DFT results

r2SCAN+rVV10 run on bare TiN(100), reaction [C5H7O2]* + Mo(C6H6)2 → [C5H7O2]Mo(C6H6)* + C6H6 at a full inhibitor layer of acetylacetone (enol) (bound by Hacac → C5H7O2* + ½ H2; 3.4 per nm²), 1.78 nm² cell (remark: not checked against measurements; a higher saddle may lie on the way; a spectator ligand has slipped on or left its metal; a structure isn't fully relaxed; an unconfirmed saddle) finished: apparent barrier (transition state vs. separated reactants) = 3.43 eV
optB88-vdW//r2SCAN+rVV10 run on amorphous Si3N4, surface groups: 4.3 NH2/nm² + 4.3 NH/nm², reaction Ru(C6H6)(chd) → Ru(C6H6)* + chd (Ru(C6H6)(chd) = (benzene)(1,3-cyclohexadiene)ruthenium) at a full inhibitor layer of acetylacetone (enol) (bound by Hacac + NH2* → C5H7O2* + NH3; 3.4 per nm²), less one molecule per cell,, slab cell with a surface area of 1.16 nm² (remark: not checked against measurements; from a constrained structure, not a true saddle; its edge-sharing tetrahedra may be unusually reactive; one patch of a glass that a learned potential made; the slab has a lower form; the true top may be higher) finished: apparent barrier (transition state vs. separated reactants) = 2.50 eV, ETS − EIS, with the adsorbed state as initial state (IS) = 3.37 eV, change in transition-state energy due to the inhibitor (inhibited − uninhibited, most favorable site on each) = 1.05 eV
ωB97M-V//r2SCAN+rVV10 run on a-Al2O3 with an OH site density of 7.2 sites/nm², reaction O-[C4H12NSi]* + HfCl4 → O-HfCl3* + [C4H12NSi]Cl at a full inhibitor layer of bis(dimethylamino)dimethylsilane (bound by SiMe2(NMe2)2 + H* → SiC4H12N* + C2H7N; 1.8 per nm²), slab cell with a surface area of 1.11 nm² (remark: not checked against measurements; an unconfirmed saddle; one patch of a glass that a learned potential made; the slab has a lower form) finished: apparent barrier (transition state vs. separated reactants) = 0.34 eV, ETS − EIS, with the adsorbed state as initial state (IS) = 2.09 eV
rev-vdW-DF2//r2SCAN+rVV10 run on a-SiO2 with an OH site density of 4.1 sites/nm², reaction O-H* + Mo(PhEt)2 → O-Mo(PhEt)(PhEt·H)* (Mo(PhEt)2 = bis(ethylbenzene)molybdenum) at a full inhibitor layer of trimethoxy(propyl)silane (bound by Si(nPr)(OMe)3 + H* → SiC5H13O2* + CH4O; 2.8 per nm²), less one molecule per cell,, slab cell with a surface area of 1.45 nm² (remark: not checked against measurements; an unconfirmed saddle; one patch of a glass that a learned potential made; the slab has a lower form) finished: apparent barrier (transition state vs. separated reactants) = 0.90 eV, ETS − EIS, with the adsorbed state as initial state (IS) = 1.72 eV, change in transition-state energy due to the inhibitor (inhibited − uninhibited, most favorable site on each) = 0.95 eV
rev-vdW-DF2//r2SCAN+rVV10 run on bare Ru(0001) surface, reaction Ru(tmm)(CO)3 → C7H5O3Ru* + H* (by C-H scission; Ru(tmm)(CO)3 = tricarbonyl(trimethylenemethane)ruthenium) at a full inhibitor layer of 1,2,4-triazole (bound by triazole → C2H3N3*; 3.8 per nm²), slab cell with a surface area of 1.57 nm² (remark: not checked against measurements) finished: apparent barrier (transition state vs. separated reactants) = 0.69 eV, ETS − EIS, with the adsorbed state as initial state (IS) = 1.26 eV, change in transition-state energy due to the inhibitor (inhibited − uninhibited, most favorable site on each) = 3.72 eV, reaction energy from the separated reactants to the adsorbed products = 0.01 eV
r2SCAN+rVV10 run on bare W(110) surface, reaction SiH2(NEt2)2 → SiH(NEt2)2* + H* (SiH2(NEt2)2 = bis(diethylamino)silane) at a full inhibitor layer of butanethiol (bound by BuSH → C4H9* + S* + ½ H2; 2.7 per nm²), slab cell with a surface area of 1.48 nm² (remark: not checked against measurements; the inhibitors move aside, over an unknown barrier; the top may be a constrained point on the way into the layer) finished: apparent barrier (transition state vs. separated reactants) = 0.33 eV, change in transition-state energy due to the inhibitor (inhibited − uninhibited, most favorable site on each) = 4.29 eV
optB88-vdW//r2SCAN+rVV10 run on bare Cu(111) surface, reaction [C6H6N]* + SiH2I2 → I* + [C6H6N]SiH2I at a full inhibitor layer of aniline (bound by aniline → C6H6N* + ½ H2; 5.4 per nm²), less one molecule per cell,, slab cell with a surface area of 1.48 nm² (remark: not checked against measurements; the top may be a constrained point on the way into the layer) finished: apparent barrier (transition state vs. separated reactants) = 0.67 eV
ωB97M-V//r2SCAN+rVV10 run on a-HfO2 with an OH site density of 6.7 sites/nm², reaction O-H* + HfCp2Cl2 → O-Hf(C5H5)2Cl* + HCl (HfCp2Cl2 = dichlorobis(cyclopentadienyl)hafnium) at a full inhibitor layer of acetylacetone (enol) (bound by Hacac + OH* → C5H7O2* + H2O; 3.3 per nm²), slab cell with a surface area of 1.19 nm² (remark: not checked against measurements; from a constrained structure, not a true saddle; one patch of a glass that a learned potential made) finished: apparent barrier (transition state vs. separated reactants) = 2.76 eV, ETS − EIS, with the adsorbed state as initial state (IS) = 3.58 eV, change in transition-state energy due to the inhibitor (inhibited − uninhibited, most favorable site on each) = 3.38 eV
r2SCAN on r2SCAN+rVV10 geometries run on hydrogenated amorphous silicon carbonitride (SiCN:H) with 39% H (modelled as Si36N22C28H54), reaction Si-C + HBr → Si-Br + H-C of one molecule with one Si-C bond, at one 1.92 Å bond picked for a low transition state, with the attacked Si bonded to 2 N and 2 C, and the leaving C to 1 H and 3 Si at angles of 93°, 102° and 146° to the bond (remark: barely checked against measurements; the glass is a bond-switching model; probably about 0.2 eV too low, to judge by coupled cluster on molecules; the highest of 2 saddles) finished: saddle-point energy (isolated molecule + pristine glass taken as zero) = 0.09 eV, activation energy Ea from the lowest-energy pre-reaction state at the bond = 0.34 eV
optB88-vdW//r2SCAN+rVV10 run on bare Mo(110) surface, reaction Mo(MeCp)(CO)2(NO) → O* + C8H7MoNO2* (Mo(MeCp)(CO)2(NO) = dicarbonyl(methylcyclopentadienyl)(nitrosyl)molybdenum) at a full inhibitor layer of (dimethylamino)trimethylsilane (bound by SiMe3(NMe2) → SiC5H14N* + ½ H2; 2.0 per nm²), less one molecule per cell,, slab cell with a surface area of 1.54 nm² (remark: not checked against measurements; an unconfirmed saddle) finished: apparent barrier (transition state vs. separated reactants) = -6.16 eV, ETS − EIS, with the adsorbed state as initial state (IS) = 0.03 eV, change in transition-state energy due to the inhibitor (inhibited − uninhibited, most favorable site on each) = -0.18 eV